1. alpha-Bi2O3 (P21/c), -0.8% biaxial strain in the (001) plane: B3LYP theoretical band gap 3.80 eV; vs measured: unstrained Bi2O3 (α, monoclinic, P21/c): band gap 2.85 eV
2. tetragonal Hf2CB (No. 129): hybrid DFT (HSE06) enthalpy of formation -0.72 eV per atom